DFT results

According to HISS, the (Ba_{Hf}–Ta_{Hf}) defect complex in monoclinic HfO2 (μ_tot(q = 0) = 1 μB, μ_tot(q = -1) = 0 μB, q = -1 in a metastable atomic configuration) (remark: one charge is never the lowest (negative U); the host also self-traps holes; from an extrapolated curve; such barriers missed their lab check, and real ones can be far lower) has a classical capture barrier from the configuration-coordinate curves (hole capture at charge -1) of 0.06 eV.
According to HISS, Zn_{Ti} in anatase TiO2 (I41/amd, #141) (total spin moment of 1 μB in the +1 charge state and 0 μB in the 0 charge state) (remark: the same atoms are lower as another defect; such barriers missed their lab check, and real ones can be far lower) has a classical capture barrier from the configuration-coordinate curves (electron capture at charge +1) of 0.28 eV and a Marcus capture barrier (electron capture at charge +1) of 0.26 eV.